the study of a defect (r2SCAN, against HSE06's band edges, with one trapped carrier's self-interaction removed) predicts that O vacancy in MgTa2O6 (P42/mnm) has a mid-gap defect formation enthalpy ΔH$_{f}$(V_O) under extreme oxygen-poor growth conditions of -0.69 eV.

the study of a defect (r2SCAN, against HSE06's band edges) gives the point defect V$_{\mathrm{O}}$ in AlAc$_{3}$O$_{6}$ (Cmc2$_{1}$) a mid-gap defect formation enthalpy ΔH$_{f}$(V_O) under extreme oxygen-poor growth conditions of -1.34 eV.

the study of a defect (r2SCAN, against HSE06's band edges) predicts that the point defect V$_{\mathrm{O}}$ in Zr$_{5}$Mg$_{2}$O$_{12}$ (P-1) has a mid-gap defect formation enthalpy ΔH$_{f}$(V_O) under extreme oxygen-poor growth conditions of -1.93 eV.

the study of a defect (r2SCAN, against HSE06's band edges) gives the point defect V$_{\mathrm{O}}$ in pyrochlore Hf$_{2}$Y$_{2}$O$_{7}$ (Fd-3m) a mid-gap defect formation enthalpy ΔH$_{f}$(V_O) under extreme oxygen-poor growth conditions of -2.56 eV.

the study of a defect (r2SCAN, against HSE06's band edges) predicts that O vacancy in wolframite-type ScTaO4 (P2/c) has a mid-gap defect formation enthalpy ΔH$_{f}$(V_O) under extreme oxygen-poor growth conditions of 0.18 eV.

the study of a defect (r2SCAN, against HSE06's band edges, with one trapped carrier's self-interaction removed) gives the point defect V$_{\mathrm{O}}$ in ZrLi$_{2}$O$_{3}$ (Cmcm) a mid-gap defect formation enthalpy ΔH$_{f}$(V_O) under extreme oxygen-poor growth conditions of -2.26 eV.

the study of a defect (r2SCAN, against HSE06's band edges) gives the point defect V$_{\mathrm{O}}$ in calcium-ferrite-type Ga$_{2}$CaO$_{4}$ a mid-gap defect formation enthalpy ΔH$_{f}$(V_O) under extreme oxygen-poor growth conditions of 0.32 eV.

the study of a defect (r2SCAN, against HSE06's band edges) gives the point defect V$_{\mathrm{O}}$ in Sn$_{2}$TiO$_{6}$ (Cmm2) a mid-gap defect formation enthalpy ΔH$_{f}$(V_O) under extreme oxygen-poor growth conditions of -0.68 eV.

the study of a defect (r2SCAN, against HSE06's band edges) gives the point defect V$_{\mathrm{O}}$ in ordered Ba$_{0.5}$Sr$_{0.5}$Hf$_{0.25}$Zr$_{0.75}$O$_{3}$ (P2$_{1}$/c) a mid-gap defect formation enthalpy ΔH$_{f}$(V_O) under extreme oxygen-poor growth conditions of -2.03 eV.

the study of a defect (r2SCAN, against HSE06's band edges) gives the point defect V$_{\mathrm{O}}$ in ordered Hf$_{0.5}$Zr$_{0.5}$O$_{2}$ (P-4m2) a mid-gap defect formation enthalpy ΔH$_{f}$(V_O) under extreme oxygen-poor growth conditions of -2.28 eV.

the study of a defect (r2SCAN, against HSE06's band edges) predicts that the point defect V$_{\mathrm{O}}$ in Pb$_{2}$Li$_{6}$O$_{7}$ (P-1) has a mid-gap defect formation enthalpy ΔH$_{f}$(V_O) under extreme oxygen-poor growth conditions of 0.31 eV.

the study of a defect (r2SCAN, against HSE06's band edges) gives the point defect V$_{\mathrm{O}}$ in Ga$_{5}$Lu$_{3}$O$_{12}$ garnet a mid-gap defect formation enthalpy ΔH$_{f}$(V_O) under extreme oxygen-poor growth conditions of 0.82 eV.